1. TaOI2 in No. 12, vacancy on the O sublattice: r²SCAN+rVV10 with HSE06 band edges trap level Et − Ev (+1/+2) 0.81 eV, trap depth Ec − Et (+1/+2) 0.86 eV
2. (001)-oriented M'-type gadolinium orthotantalate surface, terminated by O over O and GdTa, from the bulk band edges: HSE06 conduction band minimum below the vacuum level 2.89 eV
3. monoclinic HfO2 in P21/c, Sc on Hf's site next to Sc on Hf's site: r²SCAN pairing energy for (Sc_Hf-Sc_Hf)′′ from Sc_Hf′ + Sc_Hf′ (positive = bound) -0.18 eV
4. SrBiSbO6 in P-31m, random alloy: r²SCAN enthalpy of mixing 4.2 meV atom⁻¹, solid-solution interaction parameter W 0.076 eV per shared site, D_calc 6.21 g/cc, excess volume relative to Vegard's law 0.0 %
5. (110)-oriented Be2PN3 surface in No. 36, terminated by BePN2 over BeN: r²SCAN E_surf 2.28 J m⁻²
6. wurtzite zinc monoxide, interstitial vanadium diffusion, +2 charge state, unpaired electrons: 3: HSE06 (remark: In r2SCAN a form with the displaced host atom further from the guest, or the host further rearranged, lies up to 0.2 eV below the lowest compact form; At the lowest form or the saddle a carrier is only weakly bound, and spreads over much of the supercell; In earlier runs, with structures that HSE06 relaxed itself, its barrier was 1.11 eV, so r2SCAN's may not suit this or the later methods; this method missed its lab check) migration barrier in the (0 0 1) plane 0.86 eV
7. (110)-oriented Ba2ZnBi2 surface in No. 72, terminated by Ba over Bi: r²SCAN+rVV10 E_surf 0.53 J m⁻²
8. HfZrN2 in R-3m, (0001) surface, ending in half a plane of Zr over N: r²SCAN outward displacement of the outermost Zr atoms relative to the slab centre -0.22 Å
9. CaCuO2 in No. 65: r²SCAN theoretical Eg 0.87 eV; vs expt.: CaCuO2 (P4/mmm): band gap 1.5 eV
10. TaFe0.5Ru0.5P in No. 62, randomly substituted solid solution: r²SCAN ΔEf -0.77 eV atom⁻¹
11. zinc-blende gallium monoarsenide in No. 216, Be substituting for Ga adjacent to a vacancy on the Ga sublattice: HSE06 (remark: Be_Ga–v_Ga(0) can rearrange into a lower defect; the host may rearrange around Be_Ga–v_Ga(0); Be_Ga–v_Ga can rearrange into a lower defect) trap level Et − Ev (−1/0) 0.29 eV, trap depth Ec − Et (−1/0) 1.06 eV
12. (V0.125Fe0.875)2O3 in No. 167, randomly substituted solid solution: HSE06 theoretical Eg 2.25 eV
13. diselenium pentoxide in No. 14, neutral vacancy on the Se sublattice, site 4e at 0.0 0.2 0.13, Se-rich: r²SCAN+rVV10 ΔEf without atomic relaxation 10.50 eV, total magnetic moment change ΔM 2 μB
14. BaTe3 in P-421m, I on Te's site, site 4e at 0.2 0.7 0.5: HSE06 (remark: further charges may be stable) trap level Et − Ev (0/+1) 1.07 eV, trap depth Ec − Et (0/+1) 0.43 eV, trap level Et − Ev (−1/0) 1.17 eV, trap depth Ec − Et (−1/0) 0.32 eV
15. CuZn2AlS4 in No. 121, In substituting for Zn: r²SCAN with HSE06 band edges number of unpaired electrons in the +1 charge state 0.00, number of unpaired electrons in the 0 charge state 1, number of unpaired electrons in the -1 charge state 0.00
16. Tb3WO6(BO3) in No. 173, Zr substituting for Tb: HSE06 (remark: further charges may be stable; 4f levels left out) trap level Et − Ev (0/+1) 4.18 eV, trap depth Ec − Et (0/+1) 0.68 eV